According to HSE06 on r2SCAN geometries, an O atom (bonded to 2 In and 1 Zn at 2.02 to 2.14 Å) in amorphous multicomponent oxide with In, Ga and Zn cations in a mole ratio of 2:1:2 (defect-free, quenched sample 2) (remark: such values missed their lab check; a learned potential made the glass) has a NQCC C_Q for ¹⁷O of 5.86 MHz.
According to HSE06 on r2SCAN geometries, an O atom (bonded to 2 Ga and 1 Zn at 1.83 to 1.93 Å) in underdense amorphous InGaZnO<sub>4</sub> of density 5.24 g/cm³ (defect-free, quenched sample 8) (remark: such values missed their lab check; a learned potential made the glass) has a NQCC C_Q for ¹⁷O of 4.53 MHz.
According to r2SCAN with semicore states, an O atom (bonded to 2 In and 1 Ga at 1.78 to 2.12 Å) in amorphous In-Ga-Zn oxide (In:Ga:Zn = 3:1:1) (defect-free, quenched sample 4) (remark: such values missed their lab check; a learned potential made the glass) has a NQCC C_Q for ¹⁷O of 5.41 MHz.
According to HSE06 on r2SCAN geometries, an O atom (bonded to 1 In and 3 Zn; to 1 In, 1 Ga and 2 Zn without the defect; 2.88 Å from the defect) at an O vacancy holding one H (charge -1; as H on metal; the missing O was bonded to 1 In, 1 Ga and 1 Zn; nearest metals Zn at 1.9 Å, In at 2.2 Å, Ga at 2.4 Å, Ga at 3.0 Å and Ga at 3.4 Å) in amorphous multicomponent oxide with In, Ga and Zn cations in a mole ratio of 2:1:1 (remark: such values missed their lab check; a learned potential made the glass; metals trap two of the electrons, and in HSE06 such forms are almost never as stable as charge +1; includes a lasting rearrangement of the glass) has a NQCC C_Q for ¹⁷O of 4.31 MHz.
At the LAK on r2SCAN geometries level, an O atom (bonded to 2 In and 1 Ga; 2.50 Å from the defect) at interstitial H (charge +1; as a hydroxyl; nearest metals Zn at 2.5 Å, In at 2.6 Å, Ga at 2.6 Å, In at 3.3 Å and Ga at 3.4 Å) in amorphous multicomponent oxide with In, Ga and Zn cations in a mole ratio of 4:2:3 (remark: such values missed their lab check; a learned potential made the glass; includes a lasting rearrangement of the glass) shows a NQCC C_Q for ¹⁷O of 4.59 MHz.
According to LAK on r2SCAN geometries, an O atom (bonded to 1 Ga and 3 Zn; 2.63 Å from the defect) at an O vacancy (charge 0; the missing O was bonded to 1 Ga and 3 Zn; nearest metals Zn at 2.1 Å, Zn at 2.1 Å, Zn at 2.5 Å, Ga at 2.6 Å and Ga at 3.1 Å) in amorphous multicomponent oxide with In, Ga and Zn cations in a mole ratio of 1:3:6 (remark: such values missed their lab check; a learned potential made the glass) has a NQCC C_Q for ¹⁷O of 4.14 MHz.
According to DFT (r2SCAN), an O atom (bonded to 1 In, 1 Ga and 2 Zn at 1.89 to 2.52 Å) in amorphous multicomponent oxide with In, Ga and Zn cations in a mole ratio of 2:1:3 (defect-free, quenched sample 1) (remark: such values missed their lab check; a learned potential made the glass; the sign means little, as η is near 1) has a NQCC C_Q for ¹⁷O of 3.41 MHz and an asymmetry parameter of the nuclear quadrupole interaction of 0.91.
At the DFT (r2SCAN) level, an O atom (bonded to 2 In and 2 Zn; 3.13 Å from the defect) at an O vacancy (charge +2; the missing O was bonded to 3 In and 1 Zn; nearest metals In at 2.4 Å, In at 2.4 Å, In at 2.5 Å, Zn at 2.5 Å and Zn at 3.2 Å) in amorphous multicomponent oxide with In, Ga and Zn cations in a mole ratio of 4:1:1 (remark: such values missed their lab check; a learned potential made the glass) shows a NQCC C_Q for ¹⁷O of 2.63 MHz and an asymmetry parameter of the nuclear quadrupole interaction of 0.79.
According to LAK on r2SCAN geometries, an O atom (bonded to 2 Ga and 1 Zn; 4.00 Å from the defect) at an O vacancy holding two H (charge 0; as two H on metals; the missing O was bonded to 4 Zn; nearest metals Zn at 1.9 Å, Zn at 2.0 Å, Zn at 2.1 Å, Zn at 2.1 Å and Zn at 3.7 Å) in amorphous In-Ga-Zn oxide (In:Ga:Zn = 1:1:4) (remark: such values missed their lab check; a learned potential made the glass; includes a lasting rearrangement of the glass) has a NQCC C_Q for ¹⁷O of 4.92 MHz.
At the r2SCAN with semicore states level, an O atom (bonded to 2 Ga and 1 Zn at 1.83 to 1.99 Å) (the lower in coupling of 2 such) in amorphous Ga-Zn mixed oxide with a molar Ga-to-Zn ratio of 5:1 (defect-free, quenched sample 2) (remark: such values missed their lab check; a learned potential made the glass) shows a NQCC C_Q for ¹⁷O of 4.31 MHz.
At the DFT (r2SCAN) level, an O atom (of a hydroxyl; neighbours Zn at 2.06 Å (which has 5 O), Ga at 2.11 Å (5 O), In at 2.49 Å (6 O); H at 0.970 Å; 0.97 Å from the defect) at interstitial H (charge -1; as a hydroxyl; nearest metals Zn at 2.5 Å, Ga at 2.5 Å, In at 2.7 Å, In at 2.8 Å and Ga at 3.0 Å) in amorphous multicomponent oxide with In, Ga and Zn cations in a mole ratio of 3:2:1 (remark: such values missed their lab check; a learned potential made the glass; metals trap two of the electrons, and in HSE06 such forms are almost never as stable as charge +1) shows a NQCC C_Q for ¹⁷O of -6.06 MHz and an asymmetry parameter of the nuclear quadrupole interaction of 0.53.
According to LAK on r2SCAN geometries, an O atom (bonded to 4 Zn at 1.93 to 2.05 Å) in amorphous multicomponent oxide with In, Ga and Zn cations in a mole ratio of 1:3:2 (defect-free, quenched sample 2) (remark: such values missed their lab check; a learned potential made the glass) has a NQCC C_Q for ¹⁷O of -1.88 MHz.